Simulation summary

Compound, Space group, Case, Method, Remark, Result, experiment
Sc3PdPt2In3, P-62m, "(10-10) surface, ending in In over Pt and, on the other side, ending in ScPdIn over In", r2SCAN, -, averaged surface energy E_surf 1.46 J/m2; average isotropic surface stress (positive = tensile) 1.3 N/m, -
α-quartz germanium dioxide, "P3121, trigonal", interstitial H atom next to an O vacancy, HSE06, shallow levels aren't counted, q_min (most negative stable charge) -1 e, -
Ag2MgSiTe4, "I-42m, tetragonal", "(101) surface plane, terminated by a half layer of Mg, with Te beneath", r2SCAN+rVV10, -, energy of filled surface states above the top of the valence band 0.22 eV; mean in-plane tensile surface stress 0.0 N/m, -
SrTeO3, P21/c, "(001) surface, ending in O over Sr, from the bulk band edges", HSE06, -, electron affinity χ 0.9 eV, -
SrGe0.625Si0.375O3, "C2/c, monoclinic", random substitutional alloy, HSE06, -, calculated band gap 5.5 eV, -
beta-lead(II) oxide, "Pbcm, orthorhombic", "O self-interstitial, defect formation energy minimized over growth conditions", r2SCAN+rVV10 with HSE06 band edges, -, E_form at the VBM (q = +2) 0.00 eV; E_form at the VBM (q = +1) 0.83 eV; E_form at the VBM (q = 0) 1.30 eV; E_form at the VBM (q = -2) 4.83 eV, -
spinel Cu2GeO4, I41/amd, "neutral O vacancy, O-rich", r2SCAN, -, E_f 3.5 eV, -
monazite-type bismuth phosphate, -, "substitutional F on the O site, Wyckoff position 4e (0.41, 0.2, 0.12), at the chemical potential limit most favorable to the defect", r2SCAN with HSE06 band edges, further charges may be stable, E_form (E_F at midgap) -0.25 eV, -
Zr3(AsO4)4(O2)2, "P-1, triclinic", "(1-11) surface plane, O-terminated, with 2 O (out of 3 O), O (out of 3 O) and As beneath", r2SCAN, -, displacement of surface oxygen atoms away from the middle of the slab -1.22 Å, -
SrCa(CO3)2, "Pmc21, orthorhombic", Ca vacancy, r2SCAN with HSE06 band edges, further charges may be stable, (−/2−) double acceptor level above the valence band 2.42 eV; (−/2−) double acceptor level below the conduction band 4.36 eV, -
CdZnTe2, "P-4m2, tetragonal", "substitutional N on the Te site, defect formation energy minimized over growth conditions", r2SCAN+rVV10 with HSE06 band edges, -, E_form (E_F at midgap) 2.20 eV, -
HfO2, -, "Sr migration by the vacancy mechanism, monoclinic, on Hf's site, paired with a vacancy of Hf, charge -6", HSE06, "The guest and the vacancy have formal charges of one sign, so they may repel, and be kept together only by the definition; this method missed its lab check", barrier height for (1 0 0) in-plane migration 3.16 eV, -
platinum (Pt), -, -, r2SCAN, -, atomization energy per atom with SOC 5.15 eV/atom, "cohesive energy 564 kJ/mol (fcc, 0 K)"
parakeldyshite (Na2ZrSi2O7), -, "(110) surface plane, O-terminated, with Na beneath, from the bulk band edges", r2SCAN, -, ionization energy 6.4 eV, -
γ-CuTi-type ZrAg, -, "(100) surface plane, terminated by a half layer of ZrAg, with ZrAg beneath", r2SCAN, -, specific surface energy 1.9 J/m2, -
C7H8BNO2, "P212121, orthorhombic", "(010) surface plane, terminated by H (out of H2N), with 2 H (out of H2O), C (out of CH), C2H (out of C3H2), O, CH (out of C3H2), H (out of CH), 2 C, B, H, O (out of H2O), HN (out of H2N) and C beneath", r2SCAN+rVV10, -, displacement of surface hydrogen atoms away from the middle of the slab 0.02 Å, -